Computed values

PtNi3S6 (R3)
functional: PBEsol+SOC
mean density of states in a window of roughly ±0.2 eV centred on E_F: 0.566 states/eV per atom

TaAg2Cu (P4/mmm)
functional: DFT-LDA
mean density of states in a window of roughly ±0.2 eV centred on E_F: 0.552 states/eV per atom
average band velocity magnitude at E_F: 5.336 10⁵ m/s

Sc3Zn4Si2 (P-62m)
functional: r²SCAN+SOC
mean density of states in a window of roughly ±0.2 eV centred on E_F: 0.343 states/eV per atom

WNi7 (P-6m2)
functional: DFT (PBEsol)
remark: doubtful: the average over energy may be far from the value at the Fermi level itself, and can even change the other way
mean density of states in a window of roughly ±0.2 eV centred on E_F: 0.996 states/eV per atom

PtAuO2 (P2/m), -3% uniaxial strain along [001], other dimensions held
functional: HSE06 hybrid DFT
mean density of states in a window of roughly ±0.2 eV centred on E_F: 0.076 states/eV per atom

layered LiNiO2 (R-3m), at 4 GPa
functional: DFT (PBEsol)
mean density of states in a window of roughly ±0.2 eV centred on E_F: 0.597 states/eV per atom
average band velocity magnitude at E_F: 1.670 10⁵ m/s
spin polarisation near the Fermi level: 99.90 %
highest spin magnetic moment among all atomic sites: 0.734 Bohr magnetons

3R-TaS2 (R3m), +1% uniaxial strain along [1-100], other dimensions held
functional: r²SCAN+D3(BJ)
mean density of states in a window of roughly ±0.2 eV centred on E_F: 0.759 states/eV per atom
average band velocity magnitude at E_F: 2.648 10⁵ m/s
E(ε) − E(0): 1.221 meV atom⁻¹
longitudinal stress in uniaxial tension (+) or compression (−): 2.067 GPa

Cu3Sn4 (P-3m1)
functional: DFT (PBEsol)
mean density of states in a window of roughly ±0.2 eV centred on E_F: 0.339 states/eV per atom

Y2Co2CSn2 (C2/m)
functional: r2SCAN meta-GGA
remark: doubtful: this method may have relaxed the cell to another structure than the given one
mean density of states in a window of roughly ±0.2 eV centred on E_F: 0.510 states/eV per atom

Ca2Rh3Zn (R-3m), +2% uniaxial strain along [0001], other dimensions held
functional: SOGGA
mean density of states in a window of roughly ±0.2 eV centred on E_F: 0.977 states/eV per atom
E(ε) − E(0): 3.943 meV atom⁻¹
longitudinal stress in uniaxial tension (+) or compression (−): 3.761 GPa

Pt3Se (Cmcm), at 12 GPa
functional: DFT (PBEsol)
mean density of states in a window of roughly ±0.2 eV centred on E_F: 0.705 states/eV per atom

BaAg2GaSe4 (I-42m)
functional: r2SCAN meta-GGA
mean density of states in a window of roughly ±0.2 eV centred on E_F: 0.379 states/eV per atom

Ti2RuC (P6_3/mmc)
functional: HSE06 hybrid DFT
mean density of states in a window of roughly ±0.2 eV centred on E_F: 0.556 states/eV per atom
shear modulus (VRH average): 76.28 GPa
aggregate Young's modulus Y (VRH): 205.9 GPa
second-order elastic constant C11: 400.6 GPa
second-order elastic constant C12: 122.5 GPa
second-order elastic constant C13: 155.3 GPa

Zr6Mo (R-3)
functional: GAM
mean density of states in a window of roughly ±0.2 eV centred on E_F: 1.309 states/eV per atom

Au2MnGeSe4 (I-42m)
functional: DFT (PBEsol)
mean density of states in a window of roughly ±0.2 eV centred on E_F: 0.323 states/eV per atom
spin polarisation near the Fermi level: 15.13 %
highest spin magnetic moment among all atomic sites: 3.963 Bohr magnetons

ScTiZr6 (P-6m2)
functional: SCAN
mean density of states in a window of roughly ±0.2 eV centred on E_F: 0.738 states/eV per atom

ZrIr2Au (P4/mmm), -1% uniaxial strain along [001]
functional: HSE06 hybrid DFT
mean density of states in a window of roughly ±0.2 eV centred on E_F: 0.530 states/eV per atom
average band velocity magnitude at E_F: 5.264 10⁵ m/s

Sr2Mo2CP2 (C2/m)
functional: DFT (PBEsol)
mean density of states in a window of roughly ±0.2 eV centred on E_F: 0.646 states/eV per atom

Cu3SbS4 (P-43m), on the lattice of Cu3AsS4
functional: r2SCAN meta-GGA
mean density of states in a window of roughly ±0.2 eV centred on E_F: 0.164 states/eV per atom

CaAg2Ge2 (I4/mmm), +1.5% biaxial strain in the (001) plane
functional: DFT (PBEsol)
mean density of states in a window of roughly ±0.2 eV centred on E_F: 0.298 states/eV per atom
E(ε) − E(0): 2.360 meV atom⁻¹
mean in-plane stress (negative in compression): 1.277 GPa

HfTa2NiSi4 (Pmm2), at 3 GPa
functional: SCAN+rVV10
mean density of states in a window of roughly ±0.2 eV centred on E_F: 0.321 states/eV per atom

Ti5CuAl4 (P4/mmm)
functional: BEEF-vdW
mean density of states in a window of roughly ±0.2 eV centred on E_F: 0.895 states/eV per atom

MnFe2Co3 (C2/m)
functional: HISS
mean density of states in a window of roughly ±0.2 eV centred on E_F: 0.253 states/eV per atom
spin polarisation near the Fermi level: -31.09 %
highest spin magnetic moment among all atomic sites: 3.650 Bohr magnetons

Y3Sc3RhPbSi (P-6)
functional: HSE06 hybrid DFT
remark: doubtful: the average over energy may be far from the value at the Fermi level itself, and can even change the other way
mean density of states in a window of roughly ±0.2 eV centred on E_F: 0.650 states/eV per atom